rutile TiO2 (P42/mnm), Tc on Ti's site, charge -2, spin 3/2, about Cs symmetry, nucleus: O with 2 Ti at 1.87 to 2.01 Å and 1 Tc at 1.97 Å, 1.97 Å from the atom with the most spin by r²SCAN on HSE06 geometries (remark: this charge is never the stable one) -> nuclear quadrupole coupling constant of ¹⁷O -2.09 MHz, integrated spin magnetization in the atom's Voronoi volume 0.079 electrons
gaseous InBr3(C2H4), name: tribromo(ethylene)indium by G0W0@ωB97X-D3(BJ)//ωB97X-D3(BJ) -> vertical ionization energy from occupied level 1 (counted from the HOMO, degenerate levels as one) 10.6 eV
α-cristobalite SiO2(101) with 4.9 single silanols per nm², band of the Si-O stretch of O bonded to Hf and Si (mixed with the Hf-O stretch of O bonded to Hf and Si; one mode per cell) at the reacting site before the step O-HfBr3* + H2O → O-HfBr2(OH)* + HBr (earlier: HfBr4 binds at O-H and loses Br as HBr), 1.6 nm² cell by GGA-PBEsol (remark: not checked against measurements) -> infrared band strength per cell for out-of-plane polarisation 380 km/mol
zincblende gallium arsenide (F4̄3m), complex of a substitutional Zn impurity at the Ga site and a substitutional Si impurity at the Ga site (Zn(Ga)–Si(Ga)), charge 0, Cs symmetry, local vibrational mode: the 2nd highest of 3 by PBEsol at r²SCAN's lattice -> harmonic wavenumber for a supercell of 64 lattice sites with single-k-point sampling 367 1/cm